Simulation summary

## (0001)-oriented rhombohedral Hf₂ZrC₂ surface (R-3m)
r2SCAN results
surface energy γ: 1.83 J m-2

## AgInGeSe4 (I-4)
HSE06 results
formation energy: -0.46 eV per atom

## (201)-oriented orthorhombic Y₃RuGe₂ surface (Pnma)
r2SCAN results
surface energy γ: 1.17 J m-2

## monoclinic Rb₂TeS₄ (P2₁/c)
HSE06 results
formation energy: -0.62 eV per atom